r²SCAN gives the (32-53) twin boundary in WC-type WC a minimum C–C separation of 1.45 Å, a shortest C–W interatomic distance of 2.11 Å and a minimum W–W separation of 2.55 Å. r²SCAN gives carbon in Fd-3m, cubic (under a constant hydrostatic pressure of 4 GPa, in shear on (111) along [11-2], other stresses relaxed, stress and strain counted from the hydrostatic state) a shortest C–C bond length at peak stress among bonds present in the unstrained crystal of 1.49 Å and a longest C–C bond length at peak stress (bonds as defined in the unstrained crystal) of 1.68 Å.